crystal; symmetry; case; functional; remark; substitution energy E_sub [eV]
CaMgF₄; #109; Cu incorporated on the Ca sublattice, site fraction 1/4; MACE-MPA-0 (machine-learned potential); -; 7.26
tungsten trioxide; #221; N incorporated on the O sublattice, site fraction 1/24; LAK; doubtful: it includes the strain energy of another functional's geometry; 4.97
ordered Ga₀.₅Al₀.₅Sb; #160; Zn incorporated on the Al sublattice, site fraction 1/7; PET-OMat-S (machine-learned potential); -; 0.30
GeSi₂N₄; #11; O incorporated on the N sublattice (site 2 of 4), site fraction 1/16; MACE-MPA-0 (machine-learned potential); -; -1.89
PtPdSi₂; #11; Ge incorporated on the Si sublattice (site 1 of 2), biaxially strained by -3% in the ordered crystal's own (010) plane, 1 out of 16; PET-OMAD-S (machine-learned potential); -; 0.39
ordered Ga₀.₄Al₀.₆; #12; Li incorporated on the Ga sublattice, site fraction 1/16; PET-MAD-S 1.6 (machine-learned potential); -; -0.71
TaNbN2; Pmma; Zr substituting for Nb, 1 in 8; PET-OMAD-S (machine-learned potential); -; -1.20
ordered Sn₀.₂₅Ge₀.₇₅; #31; As incorporated on the Sn sublattice (site 1 of 2), site fraction 1/8; SevenNet-l3i5 (machine-learned potential); -; 0.23
MnAl12; Im-3; Ni substituting for Al, 1 in 24; PET-OMat-S (machine-learned potential); -; -0.52
GaAl5P4Sb2; P1; S substituting for Sb (next to 4 Al), 1 in 4; PET-MAD-S 1.6 (machine-learned potential); -; -1.69
Ge₂SiN₄; #11; Bi incorporated on the Ge sublattice (site 2 of 2), site fraction 1/8; DFT (PBEsol); doubtful; 5.23
Co₃PdGeSi₃; #146; Zn incorporated on the Ge sublattice, site fraction 1/4; PET-OMat-S (machine-learned potential); -; -0.40